DFT results

compound; space group; case; functional; binding energy of a single interstitial F atom [eV]; V(host + one F atom) − V(host) [Å³]; change in total magnetization of the cell upon insertion of one F atom [μ_B]
C3 Ga1 Ta4; #194; F(i); r²SCAN; 2.14; 6.6; 0.00
C3 N1 Zr4; #166; F(i); r²SCAN; 0.83; 11.6; 0.00
Fe6GaB2; Immm; interstitial F; r²SCAN; 0.29; 13.9; 1.31